Simulation summary

InGaZnO4 in a low-density amorphous state at 4.75 g/cm³, O atom (bonded to 2 In and 1 Ga; 1.91 Å from the defect) at interstitial H (charge -1; as a hydroxyl; nearest metals Ga at 2.3 Å, Zn at 2.4 Å, In at 2.6 Å, Zn at 2.9 Å and In at 3.0 Å) by HSE06 on r2SCAN geometries (remark: such values missed their lab check; a learned potential made the glass; metals trap two of the electrons, and in HSE06 such forms are almost never as stable as charge +1) => ¹⁷O quadrupolar coupling constant C_Q 4.88 MHz
AlN(10-10), with one F on each top Al and one H on each top N, after replacing 3.2 N per nm² by 3 F each, reaction N(surface) + 3 HF(g) → 3 F(surface) + NH3(g), 0.93 nm² supercell by rev-vdW-DF2//r2SCAN+rVV10 (remark: not checked against measurements; a rebuilt layer, which a real surface needn't reach) => average reaction energy from zero to this coverage -2.41 eV, mean ΔE_rxn from 2.2 nm⁻² up to this coverage -2.79 eV
magnesium-doped wurtzite BeO (8.33% of cation sites), 0 GPa, Be44Mg4O48 quasirandom supercell, single configuration by r2SCAN+rVV10 (remark: not checked against measurements) => piezoelectrically stiffened longitudinal sound velocity along the c axis 11.83 km/s
In-Ga-Zn oxide (amorphous, 3:1:2 metal atomic ratio), Zn atom (neighbours O at 1.85, 1.87 and 1.99 Å; nearest metal Zn at 3.10 Å; 1.89 Å from the defect) at an O vacancy (charge +2; the missing O was bonded to 3 In and 1 Zn; nearest metals Zn at 1.9 Å, In at 2.3 Å, In at 2.4 Å, In at 2.6 Å and In at 3.4 Å) by HSE06 ΔSCF on r2SCAN geometries (remark: not checked against measurements; a learned potential made the glass; includes a lasting rearrangement of the glass; without the cell's charged background, about 0.2 eV higher per unit of positive charge) => zinc 2p core-level binding energy minus its mean value in the film without defects 0.68 eV
BN* → B* + N* step on silicon-terminated C54-TiSi2(111) by r2SCAN+rVV10//rev-vdW-DF2 (remark: the same calculation in rev-vdW-DF2 missed its lab check; the surface itself rearranges; the barrier may be too low, as DFT didn't follow the whole path) => energy barrier for the surface reaction from the adsorbed initial state 1.44 eV
methylated amorphous SiO2 (a model of SiOCH), with 2.8 Si-CH3 and 1.4 OH per nm², carrying the product of O-H* + Ru(tmm)(CO)3 → O-Ru(CO)3(tmm·H)*, H2 adsorbed, surface cell area 1.45 nm², p = 10 Pa by transition-state theory on HSE06-D3(BJ)//r2SCAN+rVV10 (remark: not checked against measurements; one patch of a glass that a learned potential made; the precursor's own reaction is doubtful; the slab may have a lower form) => log10 θ_mol,eq (fractional, non-reactive) at 250 °C -7.5
NaCu4S4 [P-3m1], structure optimized with r2SCAN by HSE => ballistic conductance per unit area across the (0001) plane 0.0239 ×10¹⁵ S/m², ballistic conductance per unit area across the (10-10) plane 0.339 ×10¹⁵ S/m², ballistic conductance per unit area across the (11-20) plane 0.340 ×10¹⁵ S/m², ballistic conductance per unit area across the (10-11) plane 0.328 ×10¹⁵ S/m²
monoclinic HfO2(-111) hydroxylated to 2.3 bridged and 2.3 terminal OH groups/nm², I atom (bonded to Hf, and to Hf of the surface; one of 3 alike) of intact adsorbed HfI4, θ = 0.76 nm⁻² by HSE06 ΔSCF on r2SCAN+rVV10 geometries (remark: its lab check passed, but had no case like this; at best metastable, as a reacted form is lower; a bond of the surface opens) => I 3d5/2 BE (vs. E_vac of the adsorbate-free surface, one-point calibration to experiment) 624.78 eV
gas-phase dissociative ionization e⁻ + InMe(OMe) → InMe⁺ + OCH3 + 2 e⁻ by r2SCAN-D4//ωB97X-D3(BJ) (remark: not checked against measurements) => thermochemical threshold E_th(0 K) 9.15 eV
bare TiN(100) slab, dicarbonyl(cyclopentadienyl)cobalt adsorbed, surface cell area 1.16 nm² by rev-vdW-DF2//r2SCAN+rVV10 (remark: not checked against measurements; the adsorbed molecule has a nearly broken bond) => molecular E_ads, negative for exothermic adsorption -1.88 eV
amorphous In-Ga oxide (In:Ga = 2:1), In atom (bonded to 6 O at 2.14 to 2.55 Å), defect-free, quenched sample 1 by HSE06 on r2SCAN geometries (remark: such values missed their lab check, which had only other elements; a learned potential made the glass) => C_Q (e²qQ/h) of ¹¹⁵In -163 MHz
one Cl atom on free-standing graphene with a six-atom hole (one ring) whose 6 rim atoms are replaced by N, at the transition state for passing through by r2SCAN+rVV10 (remark: within the noise) => harmonic wavenumber of the guest with the sheet held still (3rd highest mode, negative if imaginary) -89 cm-1